{"formula": "CaSiO3", "sg": "C2/c", "case": "N replacing O (NO)", "xc": "the study of a defect (r2SCAN, against HSE06's band edges)", "mid-gap defect formation energy in the most favourable chemical-potential limit [eV]": 1.08}
{"formula": "CdBeTe2", "sg": "P-4m2", "case": "H interstitial (H(i))", "xc": "the study of a defect (r2SCAN, against HSE06's band edges)", "mid-gap defect formation energy in the most favourable chemical-potential limit [eV]": 1.38}
{"formula": "Cs4MgCd5Te8", "sg": "I222", "case": "Na replacing Cd (NaCd)", "xc": "the study of a defect (r2SCAN+rVV10, against HSE06's band edges)", "mid-gap defect formation energy in the most favourable chemical-potential limit [eV]": 0.05}
{"formula": "Cu3Hg2Be2In2AlTe10", "sg": "C2", "case": "H interstitial (H(i))", "xc": "the study of a defect (r2SCAN, against HSE06's band edges)", "mid-gap defect formation energy in the most favourable chemical-potential limit [eV]": 1.86}
{"formula": "Ca3PbS4", "sg": "C2/m", "case": "P on S's site", "xc": "the study of a defect (r2SCAN, against HSE06's band edges, with one trapped carrier's self-interaction removed)", "mid-gap defect formation energy in the most favourable chemical-potential limit [eV]": 0.70}
{"formula": "Be4Sb2Te3", "sg": "I41/amd", "case": "H interstitial (H(i))", "xc": "the study of a defect (r2SCAN+rVV10, against HSE06's band edges)", "mid-gap defect formation energy in the most favourable chemical-potential limit [eV]": 1.55}
{"formula": "MgTe", "sg": "F-43m", "case": "Sb replacing Te (SbTe)", "xc": "the study of a defect (r2SCAN+rVV10, against HSE06's band edges)", "mid-gap defect formation energy in the most favourable chemical-potential limit [eV]": 0.86}
{"formula": "M-YNbO4", "case": "Co interstitial (Co(i))", "xc": "the study of a defect (r2SCAN, against HSE06's band edges)", "mid-gap defect formation energy in the most favourable chemical-potential limit [eV]": 1.30, "cobalt interstitial defect formation energy relative to the pure element, with the Fermi level at midgap [eV]": 1.30}
{"formula": "NbTeSeI2", "sg": "P-1", "case": "H interstitial (H(i))", "xc": "the study of a defect (r2SCAN+rVV10, against HSE06's band edges)", "mid-gap defect formation energy in the most favourable chemical-potential limit [eV]": 1.71, "formation energy of interstitial H⁺ with the Fermi level at the valence band maximum [eV]": 1.33}
{"formula": "Na2PdSe2", "sg": "Immm", "case": "H interstitial (H(i))", "xc": "the study of a defect (r2SCAN+rVV10, against HSE06's band edges)", "mid-gap defect formation energy in the most favourable chemical-potential limit [eV]": 1.31}
{"formula": "SrCa2Te2I2", "sg": "R-3m", "case": "Sb replacing Te (SbTe)", "xc": "the study of a defect (r2SCAN+rVV10, against HSE06's band edges)", "mid-gap defect formation energy in the most favourable chemical-potential limit [eV]": 0.64}
{"formula": "AgCuI2", "sg": "I-42d", "case": "Te replacing I (TeI)", "xc": "the study of a defect (r2SCAN, against HSE06's band edges)", "mid-gap defect formation energy in the most favourable chemical-potential limit [eV]": 0.37}